gaseous CF3CO, name: trifluoroacetyl radical | G0W0@ωB97X-D3(BJ)//ωB97X-D3(BJ) (remark: not checked against measurements) | binding energy of occupied level 7 (counted from the highest, with levels of like energy grouped): 16.7 eV | binding energy of occupied level 8 (counted from the highest, with levels of like energy grouped): 17.0 eV | binding energy of occupied level 9 (counted from the highest, with levels of like energy grouped): 17.8 eV | binding energy of occupied level 10 (counted from the highest, with levels of like energy grouped): 18.6 eV | binding energy of occupied level 11 (counted from the highest, with levels of like energy grouped): 19.1 eV | binding energy of occupied level 12 (counted from the highest, with levels of like energy grouped): 21.3 eV
SnS-type monolayer of Pb2STe (Pb and S above, Pb and Te below), with the ferroelectric distortion removed, ferroelectric-phase lattice kept | DFT-PBEsol (remark: not checked against measurements) | energy relative to the polar form: 47.73 meV per 4-atom cell